Computed values

DFT-r2SCAN run on U2O2Se in P-3m1 finished: ΔE_f = -2.9 eV per atom
DFT-r2SCAN run on monoclinic La₄PdRu in C2/c finished: ΔE_f = -0.4 eV per atom
r2SCAN+rVV10 run on Y6FeTe2 in P-62m finished: ΔE_f = -0.7 eV per atom
r2SCAN+rVV10 run on trigonal Br₆MgNaNp in P-31c finished: ΔE_f = -1.8 eV per atom
DFT-r2SCAN run on orthorhombic CuGdSe₃Sn in Cmcm finished: ΔE_f = -1.1 eV per atom
r2SCAN+rVV10 run on CsRb2BP2 in C2/c finished: ΔE_f = -0.6 eV per atom
DFT-r2SCAN run on monoclinic Au₅MnPd₁₂ in C2/m finished: ΔE_f = -0.1 eV per atom
DFT-r2SCAN run on tetragonal Ga₂HfPd in P4/mmm finished: ΔE_f = -0.6 eV per atom
r2SCAN+rVV10 run on sanguite (KCuCl3) in P21/c finished: ΔE_f = -1.4 eV per atom; vs experiment: formation enthalpy = -667 kJ/mol, or -1.38 eV/atom (single crystal, 298.15 K)
DFT-r2SCAN run on rhombohedral Al₂Hf₅N₃ in R-3m finished: ΔE_f = -1.3 eV per atom
r2SCAN+rVV10 run on AgSn2Bi in R-3m finished: ΔE_f = 0.2 eV per atom
DFT-r2SCAN run on trigonal HfLi₂N₂ in P-3m1 finished: ΔE_f = -1.4 eV per atom